Relaxed structures from a DFT study of one P atom on free-standing monolayer h-BN with a single B vacancy whose 3 rim atoms are replaced by O

They can include metastable forms, forms that only their symmetry keeps from distorting, and reference structures, such as a clean host or a free molecule. Many lattices were held, and may come from another functional. Learned potentials proposed many of the starting structures, and made any amorphous part.

A sheet (35 B, 33 N, 3 O and 1 P atoms, net moment 1 μB), relaxed in r2SCAN+rVV10:
72
Lattice="14.9898 0 0 -7.4949 12.9816 0 0 0 14" pbc="T T F"
N 1.245 7.929 5.837
B 2.49 8.649 5.847
B -0.006 8.651 5.847
N -0.005 10.093 5.845
N 2.486 10.091 5.838
B 1.239 10.816 5.839
N 1.243 12.258 5.847
N 4.983 1.439 5.923
N 7.492 1.441 5.885
N 10 1.438 5.877
N 12.526 1.418 5.899
O -0.003 1.537 5.885
B 3.72 2.146 5.921
B 11.262 2.148 5.888
B -1.218 2.169 5.891
B 1.218 2.166 5.909
B 6.235 2.158 5.9
B 8.745 2.16 5.886
N -1.253 3.611 5.883
N 1.245 3.61 5.882
N 3.737 3.595 5.891
N 6.241 3.602 5.901
N 8.742 3.603 5.906
N 11.245 3.595 5.895
B -0.003 4.331 5.872
B 2.494 4.324 5.879
B 4.988 4.316 5.895
B 7.491 4.322 5.918
B 9.993 4.321 5.913
B 12.488 4.327 5.89
N -2.504 5.768 5.891
N -0.004 5.771 5.858
N 2.495 5.766 5.863
N 4.992 5.764 5.897
N 9.988 5.767 5.946
B -1.254 6.49 5.871
B 1.245 6.488 5.851
B 3.742 6.483 5.878
B 6.241 6.483 5.942
B 11.238 6.491 5.93
N -1.252 7.929 5.87
N 3.742 7.927 5.876
B 4.983 8.645 5.932
B -2.5 8.652 5.922
N -2.494 10.091 5.937
N 4.973 10.086 5.926
B -1.253 10.815 5.889
B 3.724 10.813 5.876
N -1.25 12.258 5.899
N 3.734 12.254 5.883
B -0.006 12.98 5.873
B 2.489 12.98 5.864
B 4.992 12.954 5.932
N 2.46 1.422 5.953
N 7.491 5.769 5.954
B 8.74 6.491 5.99
N -3.75 7.93 5.959
N 6.241 7.935 5.982
O 6.147 12.206 6.024
N -3.736 12.256 6.047
B -2.501 12.977 5.953
N 8.736 7.941 6.075
B 7.484 8.637 6.107
B -4.987 8.665 6.074
B -3.741 10.809 6.055
B 6.17 10.848 6.069
B -5.006 12.952 6.073
N -4.971 10.085 6.177
O -6.148 12.238 6.219
N 7.461 10.132 6.27
B -6.179 10.868 6.495
P 7.718 10.357 8.163

A sheet (35 B, 33 N, 3 O and 1 P atoms, net moment 1 μB), relaxed in r2SCAN+rVV10:
72
Lattice="14.9898 0 0 -7.4949 12.9816 0 0 0 14" pbc="T T F"
N -1.249 3.611 5.94
N 1.248 3.62 5.917
N 3.74 3.6 5.929
N 6.242 3.602 5.948
N 8.746 3.601 5.941
N 11.25 3.593 5.941
B -2.498 4.326 5.924
B 0 4.336 5.905
B 2.498 4.331 5.896
B 4.99 4.319 5.913
B 7.492 4.32 5.925
B 9.997 4.317 5.928
N -2.502 5.769 5.9
N -0.005 5.777 5.871
N 2.495 5.772 5.856
N 4.993 5.765 5.871
N 7.492 5.766 5.896
N 9.991 5.765 5.911
B -1.255 6.494 5.886
B 1.246 6.493 5.86
B 3.744 6.487 5.859
B 6.242 6.486 5.881
B 8.74 6.487 5.907
B 11.239 6.488 5.911
N -3.753 7.931 5.931
N -1.257 7.937 5.898
N 1.242 7.935 5.866
N 3.741 7.93 5.863
N 6.242 7.933 5.886
N 8.736 7.937 5.925
B 4.988 8.646 5.888
B -2.505 8.659 5.943
B -0.007 8.657 5.899
B 2.491 8.652 5.875
B 7.484 8.66 5.929
N -0.007 10.097 5.937
N 2.488 10.093 5.902
N 4.982 10.086 5.919
B 1.241 10.818 5.932
B 3.733 10.811 5.923
B 7.49 0 6
N 7.494 1.442 6.001
N 10.006 1.437 5.964
N 12.535 1.415 5.988
B 11.269 2.145 5.963
B -1.212 2.17 6.006
B 1.233 2.183 6.045
B 6.236 2.159 6.018
B 8.749 2.158 5.966
B 9.991 8.647 5.962
N -2.505 10.1 6.013
N 7.479 10.119 5.986
B -1.254 10.821 6.002
B 6.208 10.83 5.964
O 6.161 12.2 5.973
N -1.252 12.261 6.043
N 1.245 12.259 5.959
N 3.741 12.253 5.952
B 5.004 12.948 5.975
B 2.495 12.978 5.959
N 2.463 1.445 6.14
N 4.985 1.443 6.106
O 0.008 1.545 6.088
B 3.719 2.155 6.053
N -5 10.091 6.057
B -3.743 10.832 6.132
B 8.742 10.768 6.119
B -2.502 12.979 6.15
N -3.735 12.255 6.291
O -6.222 12.174 6.358
B 2.525 0.03 6.57
P -6.143 12.485 8.144

A sheet (35 B, 33 N, 3 O and 1 P atoms, net moment 3 μB), relaxed in r2SCAN+rVV10:
72
Lattice="14.9898 0 0 -7.4949 12.9816 0 0 0 14" pbc="T T F"
B 7.491 0 5.52
N 2.455 1.419 5.481
N 4.981 1.44 5.502
N 7.491 1.442 5.512
N 10.001 1.44 5.516
N 12.526 1.419 5.506
O -0.004 1.541 5.467
B 3.718 2.148 5.496
B 11.263 2.148 5.514
B -1.223 2.171 5.495
B 1.215 2.171 5.484
B 6.236 2.161 5.507
B 8.746 2.161 5.514
N -1.254 3.613 5.514
N 1.245 3.613 5.506
N 3.736 3.596 5.505
N 6.24 3.604 5.508
N 8.742 3.604 5.512
N 11.245 3.596 5.517
B -0.004 4.334 5.518
B 2.495 4.328 5.512
B 4.989 4.322 5.51
B 7.491 4.326 5.511
B 9.993 4.322 5.517
B 12.487 4.328 5.522
N -2.503 5.769 5.532
N -0.004 5.773 5.533
N 2.495 5.769 5.525
N 4.993 5.768 5.516
N 7.491 5.771 5.513
N 9.988 5.768 5.521
B -1.254 6.491 5.536
B 1.246 6.491 5.534
B 3.744 6.489 5.524
B 6.244 6.495 5.516
B 8.738 6.495 5.516
B 11.237 6.489 5.528
N -3.751 7.931 5.527
N -1.253 7.932 5.54
N 1.245 7.932 5.541
N 3.743 7.931 5.53
N 6.246 7.943 5.517
N 8.736 7.943 5.514
B -2.502 8.652 5.531
B -0.004 8.653 5.541
B 2.494 8.652 5.537
B 4.991 8.652 5.523
B 7.491 8.682 5.511
B 9.99 8.652 5.515
N -4.994 10.091 5.503
N -2.499 10.093 5.523
N -0.004 10.095 5.537
N 2.49 10.093 5.536
N 4.986 10.091 5.521
N 7.491 10.14 5.5
B -6.227 10.839 5.485
B -3.745 10.813 5.508
B -1.252 10.817 5.527
B 1.243 10.817 5.535
B 3.737 10.813 5.527
B 6.219 10.839 5.507
O -6.164 12.209 5.454
O 6.156 12.21 5.502
N -3.745 12.256 5.498
N -1.252 12.26 5.519
N 1.244 12.26 5.526
N 3.736 12.256 5.521
B -5.009 12.95 5.477
B 5.001 12.95 5.509
B -2.501 12.98 5.507
B 2.493 12.98 5.522
P 0.198 0.092 8.546

A sheet (35 B, 33 N, 3 O and 1 P atoms, net moment 1 μB), relaxed in r2SCAN+rVV10:
72
Lattice="14.9898 0 0 -7.4949 12.9816 0 0 0 14" pbc="T T F"
N 10.005 5.753 5.802
B -3.732 6.475 5.817
B 8.753 6.47 5.812
N -3.724 7.915 5.796
N 8.761 7.912 5.806
B -4.974 8.627 5.811
N 8.747 3.592 5.912
B 7.494 4.31 5.906
B 9.998 4.313 5.878
N -2.483 5.763 5.888
N 7.499 5.754 5.868
B -1.232 6.485 5.939
N -1.224 7.927 5.918
B -2.474 8.641 5.857
N -4.966 10.066 5.858
N -2.471 10.083 5.879
B -3.721 10.796 5.889
N 4.979 1.423 6.015
N 7.494 1.432 6.014
B 6.236 2.147 5.993
B 8.747 2.153 6.019
N 6.242 3.589 5.964
N 11.25 3.601 5.957
B -2.493 4.326 5.985
B 4.991 4.305 6.005
N 0.016 5.768 6.019
N 5.002 5.753 6.007
B 6.253 6.478 5.959
N 6.264 7.924 6.032
B 7.523 8.63 5.967
B 0.025 8.65 6.009
N 0.03 10.092 6.035
B -6.196 10.79 6.008
B -1.224 10.807 5.966
O -6.166 12.169 6.013
N -3.74 12.238 5.968
N -1.237 12.249 5.991
B -5.011 12.924 6.035
B -2.493 12.964 5.991
B 0.011 12.972 6.043
N 2.442 1.393 6.117
B 3.712 2.128 6.062
N -1.249 3.614 6.12
N 1.247 3.595 6.147
N 3.737 3.577 6.06
B 0.005 4.329 6.095
B 2.499 4.314 6.088
N 2.511 5.761 6.067
B 1.268 6.49 6.051
B 3.761 6.485 6.062
N 1.276 7.935 6.067
N 3.772 7.932 6.126
N 7.545 10.066 6.146
N 1.264 12.256 6.137
N 9.999 1.442 6.154
B 1.202 2.15 6.223
B 11.248 2.175 6.157
B 2.527 8.661 6.156
B 5.022 8.655 6.182
B 1.278 10.814 6.154
B 9.998 -0.001 6.277
B -1.241 2.19 6.343
N 2.538 10.106 6.262
O -0.027 1.533 6.393
N 12.486 1.482 6.446
N 5.04 10.089 6.445
B 3.784 10.83 6.477
N 3.736 12.281 6.593
B 6.353 10.67 6.702
B 12.292 0.183 7.048
P 6.776 11.857 8.138
O 5.51 12.889 8.204

A sheet (35 B, 33 N, 3 O and 1 P atoms, net moment 1 μB), relaxed in r2SCAN+rVV10:
72
Lattice="14.9898 0 0 -7.4949 12.9816 0 0 0 14" pbc="T T F"
P 5.016 9.783 5.814
B 4.998 8.615 7.529
N 4.993 10.133 7.698
N 3.731 7.925 7.835
N 4.995 5.77 7.926
B 3.743 6.495 7.932
B 6.249 6.501 7.947
N 6.264 7.937 7.863
B 2.502 8.643 7.948
B 3.706 10.849 7.907
B 6.261 10.877 7.947
N 3.737 3.6 8.045
B 4.99 4.33 8.007
N 2.495 5.772 8.043
B 7.488 8.671 7.982
N 2.493 10.101 7.956
N 7.495 10.146 7.998
O -6.162 12.212 8.048
B 4.995 0.005 8.107
B 7.49 0.007 8.105
B 9.981 0.012 8.095
N 2.456 1.423 8.096
N 4.982 1.445 8.085
N 7.491 1.448 8.107
N 10 1.448 8.138
B 1.216 2.176 8.125
B 3.72 2.155 8.077
B 6.236 2.169 8.083
B 8.744 2.17 8.125
N 1.247 3.617 8.122
N 6.241 3.609 8.053
N 8.743 3.61 8.125
B 2.496 4.333 8.07
B 7.491 4.332 8.079
N -0.002 5.778 8.148
N 7.494 5.774 8.057
B 1.25 6.495 8.086
B 8.739 6.498 8.1
N 1.249 7.938 8.069
N 8.738 7.947 8.093
B 0.001 8.657 8.116
B 9.992 8.655 8.134
N -4.99 10.095 8.12
N 0 10.101 8.105
B -6.218 10.844 8.062
B -3.741 10.818 8.13
B -1.249 10.822 8.127
B 1.243 10.823 8.053
O 6.157 12.217 8.138
N -3.743 12.26 8.111
N -1.25 12.265 8.115
N 1.245 12.266 8.085
N 3.735 12.269 8.055
B -5.007 12.955 8.086
B 5 12.965 8.11
N 12.527 1.425 8.158
O -0.003 1.544 8.158
B -1.218 2.178 8.168
B 11.263 2.157 8.156
N -1.251 3.618 8.179
N 11.247 3.601 8.172
B -2.5 4.334 8.182
B -0.001 4.339 8.153
B 9.994 4.328 8.151
N -2.501 5.774 8.186
N 9.991 5.773 8.151
B -3.751 6.494 8.173
B -1.25 6.496 8.17
N -3.749 7.936 8.171
N -1.249 7.938 8.163
B -2.498 8.656 8.166
N -2.495 10.099 8.15
